| formula | symmetry | system | theory | remark | m_e* [m0] |
|---|---|---|---|---|---|
| polar orthorhombic O2Zr | - | -0.8% [001] uniaxial strain | r2SCAN+rVV10 | doubtful | 1.31 |
| Be2CaN2 | P-3m1 | - | DFT-LDA | - | 0.63 |
| half-Heusler HfNiSi | - | - | DFT (PBEsol) | - | 0.62 |
| Ge2S5Sc2 | P-3m1 | - | DFT-LDA | - | 0.36 |
| AgCl2Rb | P-3m1 | - | DFT (PBE) | - | 0.37 |
| MgZn3O4 | Pmm2 | - | DFT (PBEsol) | - | 0.21 |
| Mg2Zn4Se3Te3 | P3m1 | - | r2SCAN meta-GGA | - | 0.17 |
| YLuAl2O6 | P-3m1 | - | revTPSS | - | 0.37 |
| AlCl4Cu | P2/m | - | optB88-vdW | - | 0.46 |
| N5Nb3 | Cmcm | +2.4% [100] uniaxial strain | DFT (PBE) | - | 0.39 |
| demicheleite-(Cl) (BiSCl) | Pnma | at 6 GPa | r2SCAN+D3(BJ) | - | 0.98 |
| HgMg2SeTe2 | P3m1 | - | DFT (PBEsol) | - | 0.08 |